clean (110) facet of Mo, reaction Si(nBu)(OH)3 → C4H11O3Si* + H* (by O-H scission; Si(nBu)(OH)3 = butyltrihydroxysilane), 1.12 nm² cell
functional: optB88-vdW//r2SCAN+rVV10
remark: not checked against measurements
annealed-surface reaction energy, separated reactants to adsorbed products: -3.26 eV